Mg2Pd9Zn (P4/mmm) by r2SCAN meta-GGA -> Pd 4d projected DOS at the Fermi level (states/eV per Pd atom) 1.05, Zn 3d projected DOS at the Fermi level (states/eV per Zn atom) 0.012
BaCaGa4O8 (Imm2) by GW (G0W0@r2SCAN) -> computed band gap 5.81 eV
MgIn15Bi4 (No. 123) by r2SCAN+rVV10 -> In 5s projected DOS at the Fermi level (states/eV per In atom) 0.13, In 5p projected DOS at the Fermi level (states/eV per In atom) 0.26, Bi 6s projected DOS at the Fermi level (states/eV per Bi atom) 0.035, Bi 6p projected DOS at the Fermi level (states/eV per Bi atom) 0.52
C8H24O4P2S (No. 137) by r2SCAN + SOC -> VB spin splitting 0.00 meV, spin-splitting parameter α of the valence band 0.00 eV Å, conduction-band spin splitting 0.00 meV, SOC-induced spin-splitting parameter α (conduction band) 0.00 eV Å
C13H12N2O4S2 (No. 2) by r2SCAN+rVV10 -> formation energy from the elements -0.15 eV per atom
Hf3Al3C (Fd-3m) by r2SCAN meta-GGA -> average volume of hafnium atoms by Bader partitioning 15.0 Å³, average volume of aluminum atoms by Bader partitioning 18.7 Å³, average volume of carbon atoms by Bader partitioning 13.8 Å³
Ba7Ir6O19 (No. 12) by r2SCAN meta-GGA -> rate of change of the band gap with pressure 1.4 meV/GPa, computed ∂E_g/∂(ln V) -0.15 eV, computed change in the smallest direct energy gap per unit volumetric strain -0.61 eV, fractional change in magnetic moment per fractional change in volume 0.27, hydrostatic bulk modulus 110 GPa
CoBi3 (No. 14) by r2SCAN+rVV10 -> elastic stiffness constant C11 81.2 GPa, elastic stiffness constant C12 28.2 GPa, elastic stiffness constant C13 26.0 GPa, elastic stiffness constant C22 42.7 GPa, elastic stiffness constant C23 24.7 GPa, elastic stiffness constant C33 58.9 GPa
ScTaFe2 (No. 123) by r2SCAN meta-GGA -> Im ε_inter at ħω = 0.5 eV 42, Im ε_inter at ħω = 0.75 eV 31, Im ε_inter at ħω = 1 eV 29, Im ε_inter at ħω = 1.25 eV 26, Im ε_inter at ħω = 1.5 eV 26, Im ε_inter at ħω = 2 eV 23
CsPO2F2 (No. 62) by r2SCAN meta-GGA -> elastic stiffness constant C11 19.4 GPa, elastic stiffness constant C12 15.5 GPa, elastic stiffness constant C13 8.2 GPa, elastic stiffness constant C22 35.3 GPa, elastic stiffness constant C23 13.1 GPa, elastic stiffness constant C33 25.4 GPa
BaMnO(BO3) (No. 62) by r2SCAN+U -> Mn quadrupolar coupling constant C_Q (absolute value) 37.6 MHz, Mn NQR frequency ν_NQR (highest line) 10.2 MHz, main component V_zz of the EFG tensor at B 2.66 ×10²¹ V/m², asymmetry parameter of the electric field gradient at B 0.16, B quadrupolar coupling constant C_Q (absolute value) 2.61 MHz, B NQR frequency ν_NQR (highest line) 1.31 MHz
Ba2Cu2Ga (No. 71) by r2SCAN meta-GGA -> number of 5p electrons per barium atom in filled states 6.0, DOS-weighted average of E − E_F over occupied Ba 5p states -14.21 eV, number of 3d electrons per copper atom in filled states 9.8, DOS-weighted average of E − E_F over occupied Cu 3d states -2.98 eV, number of 4s electrons per gallium atom in filled states 1.6, DOS-weighted average of E − E_F over occupied Ga 4s states -6.19 eV
YGaAl2 (Cmcm) by r2SCAN meta-GGA -> Im ε_inter at ħω = 3 eV 19, Im ε_inter at ħω = 5 eV 7.6
Ba3Fe2Ge4O14 (No. 5) by r2SCAN+U -> formation energy from the elements -2.31 eV per atom
NdCu3Ru4O12 (No. 204) by r2SCAN+U -> number of 2p electrons per oxygen atom in filled states 4.9, DOS-weighted average of E − E_F over occupied O 2p states -4.92 eV
PbSnCl6 (No. 148) by r2SCAN+rVV10 -> ⟨q_Bader⟩(Pb) 1.38 e, ⟨q_Bader⟩(Sn) 2.15 e, ⟨q_Bader⟩(Cl) -0.59 e
VCrIr6 (P-6m2) by r2SCAN meta-GGA -> nearest-neighbour Cr–Ir distance 2.65 Å, nearest-neighbour V–Ir distance 2.66 Å
CaAgF4 (No. 88) by r2SCAN meta-GGA -> in-plane (ab) electron effective mass 20 m₀
IrPdSn4 (No. 123) by r2SCAN meta-GGA -> ⟨q_Bader⟩(Ir) -1.32 e, ⟨q_Bader⟩(Pd) -0.90 e, ⟨q_Bader⟩(Sn) 0.55 e
CsLa(SeO4)2 (P-3) by r2SCAN meta-GGA -> valence-band separation E_v1 − E_v2 0.00 eV
La6O5N (No. 12) by r2SCAN meta-GGA -> number of 2p electrons per nitrogen atom in filled states 3.9, DOS-weighted average of E − E_F over occupied N 2p states -3.18 eV
Nb6VRh (No. 200) by r2SCAN meta-GGA -> d_NN(Nb–Nb) 2.58 Å, nearest-neighbour Nb–Rh distance 2.89 Å, nearest-neighbour Nb–V distance 2.89 Å
V3O4F2 (P-1) by r2SCAN+U -> m_e* 2.90 m₀
AgAlTeSe (No. 24) by HSE06 hybrid DFT -> computed minimum direct band gap 2.07 eV, computed band gap in the presence of spin-orbit coupling 1.89 eV, computed direct gap E_g,dir with spin-orbit coupling included 1.89 eV
La6FeNiIn2 (I4mm) by r2SCAN meta-GGA -> Im ε_inter at ħω = 3 eV 10, Im ε_inter at ħω = 5 eV 6.8
Cu2AgGa (No. 59) by r2SCAN meta-GGA -> hyperbolic bandwidth 0.00 eV, average interband ε₂ between 800 and 2500 nm 26
ScZrCS (No. 164) by r2SCAN meta-GGA -> average volume of scandium atoms by Bader partitioning 9.9 Å³, average volume of zirconium atoms by Bader partitioning 12.6 Å³, average volume of carbon atoms by Bader partitioning 16.7 Å³, average volume of sulfur atoms by Bader partitioning 22.6 Å³
SrRh3BAs (No. 63) by r2SCAN meta-GGA -> 400–700 nm absorption cross section per volume of a sphere in water in the small-particle limit 17 μm²/μm³, 700–1350 nm absorption cross section per volume of a sphere in water in the small-particle limit 5.1 μm²/μm³
PtSnP (No. 14) by r2SCAN meta-GGA -> nearest-neighbour Pt–P distance 2.40 Å, nearest-neighbour Sn–P distance 2.57 Å
BaAg2Sn2 (I4/mmm) by r2SCAN meta-GGA -> lightness in the CIE L*a*b* color space 73, color coordinate a* 0.00, b* -5, CIELAB chroma C* 5
Ta4BC2 (Cmcm) by r2SCAN meta-GGA -> lightness in the CIE L*a*b* color space 79, color coordinate a* 1, b* 7, CIELAB chroma C* 7
Sc5Se6 (No. 12) by r2SCAN meta-GGA -> unscreened intraband plasma energy 3.90 eV, unscreened plasma energy (minimum over polarisation directions) 3.52 eV, first (lowest) plasmon energy 1.70 eV, width of the transparent region above the plasmon frequency 0.00 eV, opaque-surface solar absorptance α_sol 59 %, luminous transmittance T_lum for a 10 nm thin film 82 %